orthorhombic IrErSi in Pnma, orthorhombic by DFT-r2SCAN (remark: metallic, and in good metals electrons carry most of the heat) => bulk over shear modulus 1.90, longitudinal sound speed 4.73 km/s, transverse sound speed 2.64 km/s, mean sound speed 2.93 km/s, Debye temperature 337 K, minimum lattice thermal conductivity 0.83 W/(m K)
tetragonal ordered Hg0.5Cd0.5Se2C2N2 in I-4, tetragonal by DFT-r2SCAN => electron density of states mass 1.2 m_e, effective density of conduction states at 300 K 3.4e+19 per cm³, distance to the next conduction band 1.78 eV, hole mass 7.1 m_e, hole density of states mass 11 m_e, effective density of valence states at 300 K 9.1e+20 per cm³